formula & case & functional & remark & formation energy at the Fermi energy of the electrode, using N$_2$ and O$_2$ molecules as chemical potential references [eV] \\
\hline
N on O's site in a stack of monoclinic HfO$_2$(010) between TiN(001) electrodes with 7.5 more O per nm² & interface #1, 10.0 Å from the electrode's outermost atomic layer, in the monoclinic phase of HfO$_2$, CN = 3 (Hf), 9.4×10¹³/cm² & HSE06 & one site in one model; far spins add noise; not checked against measurements & 4.22 \\